{"formula": "bare monoclinic HfO2(-111)", "case": "one impact of a neutral 5 eV H atom, incident along the normal, on a line that passes 0.80 Å from O 1.2 Å below the top and 1.59 Å from Hf 1.2 Å below the top, slab at 0 K", "xc": "r2SCAN molecular dynamics", "remark": "one trajectory, not a mean", "maximum depth d_max of H below the topmost host atom (negative above it) [Å]": 3.75, "projectile–Hf d_min over the whole run [Å]": 1.40, "projectile–O d_min over the whole run [Å]": 0.85}